Calculated properties

orthorhombic tritantalum pentanitride, selenium at the nitrogen position, site 8f (3 × Ta, mean bond length 2.01 Å) by DFT (r2SCAN) -> nearest-neighbour distance d_NN of Se (neighbour: N), charge +5 1.84 Å, Se displacement from the ideal lattice site, charge state +5 2.04 Å, nearest-neighbour distance d_NN of Se (neighbour: N), charge +3 1.99 Å, Se displacement from the ideal lattice site, charge state +3 1.50 Å, nearest-neighbour distance d_NN of Se (neighbour: Ta), charge +1 2.43 Å, Se displacement from the ideal lattice site, charge state +1 0.98 Å